Formula & Symmetry & System & Functional & Remark & Calculated E_gap [eV] & experimental value \\
\hline
Rb2KAu3Bi2 & R-3m & strained +1.5% in shear between [0001] and [11-20] & HSE06 & - & 1.5 & - \\
C10H12P2O4 & P-1 & - & HSEsol & - & 4.7 & - \\
BaCoO2H & P4/mmm & - & LDA & - & 0.0 & - \\
rhombohedral perovskite KNbO3 & - & - & MN15 & - & 5.5 & - \\
CClN & Pmmn & at 4.5 GPa & PBEsol+D3(BJ) & - & 4.5 & - \\
Mn3Ge & P63/mmc & +1.6% uniaxial strain along [1-100] & PBEsol & - & 0.0 & unstrained Mn3Ge (phase not stated): band gap 0 eV (a metal, no gap) \\
NaZn2AlSe4 & P1 & - & r2SCANh & - & 2.4 & - \\
SiSn & P4_122 & strained +5.4% in shear between [100] and [001] & HSE06 & - & 0.2 & - \\
CuAl5Se8 & F-43m & - & HSE06 & - & 1.6 & - \\
La5KS8 & I-4 & - & PBEsol & - & 1.9 & - \\
Ga3Al2As5 & I-4m2 & -1.5% [100] uniaxial strain & HSE06 & doubtful: the k-mesh, or the interpolation on it, may be too coarse & 1.9 & Al0.40Ga0.60As (alloy, F-43m): band gap 1.92 eV (film, 296 K, band-edge photoluminescence peak energy, composition by AES) \\
NiAl4 & P3_121 & - & PBEsol & - & 0.0 & - \\
InGa7Te2Se6 & P3m1 & at 4 GPa & HSE06+D3(BJ) & - & 0.5 & - \\
Hf6GeSi & Pm-3 & - & HSE06 & - & 0.0 & - \\
NbTi2O6 & P4_2/mnm & - & r2SCAN & - & 0.0 & - \\
Rb3Na6SbAs2O12 & I222 & - & M05-2X & - & 8.0 & - \\
P4Te3 & R-3m & - & TM & - & 0.0 & - \\
La2PbTiO6 & R3 & - & HSE06 & - & 3.7 & - \\
CsHSb2MoO9 & P2_1/c & - & DD-r2SCANH+SOC & - & 5.1 & - \\
CaAuGa & Pnma & - & HSE06 & - & 0.0 & - \\
LiLuCl4 & I4_1/a & under biaxial strain of -1.2% in the (100) plane & optB88-vdW & - & 4.5 & - \\
Mg2LuBiO6 & R3 & - & LDA & - & 1.7 & - \\
WMo & Cmm2 & under biaxial strain of +3% in the (001) plane & r2SCAN & - & 0.0 & - \\
In2Al4P3Sb3 & P-4m2 & at the lattice parameters of Ga2Al4P3Sb3 & N12-SX & - & 1.2 & - \\